HSE gives a (110)-oriented Mg$_{2}$SeTe surface (P4/mmm, #123) (film 17.1 angstroms in thickness) an electron affinity (EA) of 3.87 eV.